First-principles data

Q: What does r²SCAN+rVV10//rev-vdW-DF2 give for HCHO* → HCO* + H* on Mo(110) precovered with 12.5 CO/nm² (supercell area of 1.12 nm²) (remark: the same calculation in rev-vdW-DF2 missed its lab check on clean surfaces' barriers; the barrier may be too high, as the path starts above the reactants' lowest state)?
A: The intrinsic activation energy of the surface step, from the adsorbed reactant is 0.58 eV, the reverse reaction barrier with respect to separately adsorbed products is 1.16 eV and the coverage-induced shift of the transition-state energy from its clean-surface value, both relative to the gas phase is 1.32 eV.